Simulation summary

BaTa2O6 [P4/mmm, No. 123], (001)-oriented surface by r2SCAN+rVV10 → E_surf 1.25 J m-2
MgMo2B2 [P4/mbm, No. 127] by r²SCAN → computed bandgap energy 0.00 eV
YBiO2Br2 [Pmma, No. 51] by r²SCAN → formation enthalpy -2.23 eV atom⁻¹
PbHfSi2O8 [Pmma, No. 51], (100)-oriented surface by band alignment in G0W0 (on r2SCAN's bands) → IP (G0W0) 9.61 eV, one-shot GW electron affinity at the most stable facet 6.02 eV
LaPdBi [P63/mmc], (10-12) surface by r2SCAN+rVV10 → E_surf 0.92 J m-2
Ir2TiSn [Fm-3m, No. 225] by r²SCAN → mean atomic volume 16.1 Å^3/atom
KCaP [P4/nmm, No. 129] by r2SCAN+rVV10 → mean atomic volume 30.8 Å^3/atom
MnBrF [Pmmn, No. 59] by r2SCAN+rVV10 → formation enthalpy -2.00 eV atom⁻¹
BaCO3 [R3m, No. 160] by r²SCAN → computed direct gap E_g^dir 5.38 eV
c-BN with 10^18.95 cm⁻³ of Be incorporated during growth at 1700 °C and anion share 1 by VASP (PBEsol with hybrid band edges) → acceptor energy level 0.378 eV
Ag2BeCl4 [Fd-3m, No. 227] by PBE0 → formation enthalpy -0.96 eV atom⁻¹
YWTc2 [Fm-3m], (111) surface by r2SCAN+rVV10 → E_surf 2.59 J m-2